First-principles data

crystal  symmetry  system  functional  remark  ΔE_rxn per atom removed (overall reaction) [eV]
(011̄2) GaF₃ at the fivefold site  -  reaction Ga* + 3 F* + 3 H2O(g) → Ga vacancy + Ga(OH)3(g) + 3 HF(g) at a top Ga atom (originally bonded to 5 F), periodic surface cell, 2.01 nm² in area  r2SCAN+rVV10  this method missed its lab check on which materials etch  5.44
β-ZrF₄(100) slab  -  reaction Zr* + 4 F* + 2 CH3COOH(g) → Zr vacancy + ZrF2(CH3COO)2(g) + 2 HF(g) at a top Zr atom (originally bonded to 6 F), periodic surface cell, 1.54 nm² in area  HSE06-D3(BJ)//r2SCAN+rVV10  r2SCAN+rVV10 missed its lab check on which materials etch  3.31
amorphous ZrF4  -  reaction Zr* + 4 F* + 2 PMe3(g) → Zr vacancy + ZrF4(PMe3)2(g) at a top Zr atom (originally bonded to 6 F), 1.39 nm² cell  rev-vdW-DF2//r2SCAN+rVV10  not checked against measurements; one site of one small amorphous model  0.98
α-AlF₃ (011̄2) surface with one additional AlF₃ unit on it  -  reaction Al* + 3 F* + 2 PEt3(g) → AlF3(PEt3)2(g) at the added Al atom (originally bonded to 5 F), periodic surface cell, 1.92 nm² in area  rev-vdW-DF2//r2SCAN+rVV10  not checked against measurements  0.67
bulk SnF₄ crystal  I4/mmm  etch reaction SnF4(s) + 2 CH3CN(g) → SnF4(CH3CN)2(g)  rev-vdW-DF2//r2SCAN+rVV10  only r2SCAN+rVV10 has a lab check's verdict  0.30
bulk InF₃ crystal  R-3c  etch reaction InF3(s) + 2 H2O(g) → InF(OH)2(g) + 2 HF(g)  ωB97M-V//r2SCAN+rVV10  only r2SCAN+rVV10 has a lab check's verdict  4.01
LaCl₃(101̄0)  -  reaction La* + 3 Cl* + 3 H2O(g) → La vacancy + La(OH)3(g) + 3 HCl(g) at a top La atom (originally bonded to 8 Cl), periodic surface cell, 1.96 nm² in area  HSE06-D3(BJ)//r2SCAN+rVV10  r2SCAN+rVV10 missed its lab check on which materials etch  7.24
bulk La₂O₃ crystal  P-3m1  etch reaction 1/2 La2O3(s) + 3 CH3COOH(g) → La(CH3COO)3(g) + 1.5 H2O(g)  r2SCAN+rVV10  -  0.09
bulk MgCl₂ crystal  R-3m  etch reaction MgCl2(s) + 2 Htfac(g) → Mg(tfac)2(g) + 2 HCl(g) (tfac = trifluoroacetylacetonate)  RPBE//r2SCAN+rVV10  only r2SCAN+rVV10 has a lab check's verdict  0.58
bulk CoF₂ crystal  P42/mnm  etch reaction CoF2(s) + 2 HCl(g) → CoCl2(g) + 2 HF(g)  r2SCAN+rVV10  -  2.19
fluorinated monoclinic ZrO₂(1̄11) surface at a F coverage of 18.0 nm⁻²  -  reaction Zr* + 4 F* + Hacnac(g) → Zr vacancy + ZrF3(acnac)(g) + HF(g) (acnac = 4-iminopent-2-en-2-olate) at a top Zr atom (originally bonded to 6 F; already out on the surface, 6.4 Å from its lattice site), rebuilt surface, 1.33 nm² simulation cell  rev-vdW-DF2//r2SCAN+rVV10  r2SCAN+rVV10 missed its lab check on which materials etch; the surface has many rebuilt forms, and lower ones may exist; the surface is metastable, as it has a lower form  1.95
(011̄2) CrF₃ at the fivefold site  -  reaction Cr* + 3 F* + 2 Hacac(g) → Cr vacancy + CrF(acac)2(g) + 2 HF(g) at a top Cr atom (originally bonded to 5 F), periodic surface cell, 1.27 nm² in area  RPBE//r2SCAN+rVV10  r2SCAN+rVV10 missed its lab check on which materials etch; includes a rearrangement of the surface  2.41
MgF₂(110)  -  reaction Mg* + 2 F* + H(Me2amd)(g) → Mg vacancy + MgF(Me2amd)(g) + HF(g) (Me2amd = N,N'-dimethylacetamidinate) at a top Mg atom (originally bonded to 5 F), periodic surface cell, 1.58 nm² in area  ωB97M-V//r2SCAN+rVV10  r2SCAN+rVV10 missed its lab check on which materials etch  5.90
fluorinated α-Al₂O₃(0001) with 10.2×10¹⁴ F/cm²  -  reaction Al* + 3 F* + 3 CH3SH(g) → Al vacancy + Al(SCH3)3(g) + 3 HF(g) at a top Al atom (originally bonded to 3 F and 3 O), rebuilt surface, 1.37 nm² simulation cell  HSE06-D3(BJ)//r2SCAN+rVV10  r2SCAN+rVV10 missed its lab check on which materials etch; the surface has many rebuilt forms, and lower ones may exist  6.51
CuCl₂(001)  -  reaction Cu* + 2 Cl* + NH3(g) → Cu vacancy + CuCl(NH2)(g) + HCl(g) at a top Cu atom (originally bonded to 4 Cl), periodic surface cell, 1.67 nm² in area  r2SCAN+rVV10  this method missed its lab check on which materials etch; a lower magnetic state may exist  4.05
FeCl₂(101̄4)  -  reaction Fe* + 2 Cl* + 2 HI(g) → Fe vacancy + FeI2(g) + 2 HCl(g) at a top Fe atom (originally bonded to 5 Cl), periodic surface cell, 1.50 nm² in area  r2SCAN+rVV10  this method missed its lab check on which materials etch; includes a rearrangement of the surface; the vacancy's form may be peculiar to r2SCAN+rVV10  2.21